First-principles data

When a RhPtGe$_2$(100) slab [Pmn2$_1$] (9.1 Å thick film) is calculated with PBEsol, the density of electronic states g(E) within roughly 0.2 eV on either side of the Fermi level is 0.503 states/eV per atom.
We ran r2SCAN on V(U)⁰ in UFe3B2 [P6/mmm, hexagonal] (simulation box of 36 atoms) (remark: doubtful) and found that its degree of spin polarisation around E$_F$ is -44.98 %, its net magnetic moment of the simulation cell (spin only) is 1.968 Bohr magnetons and its maximum spin magnetic moment on a single atom is 1.993 Bohr magnetons.
We ran r2SCAN on a vanadium substitutional on Ru (site 2 of 3) in Ca$_2$Ru$_3$O$_8$ [P1] (on 1 of 6 sublattice sites) and found that its substitution energy is -5.11 eV.
We ran SOGGA on the (010) surface of La3Rh4Ga2 [C2/m] (8.4 Å film) and found that its electron work function is 3.22 eV.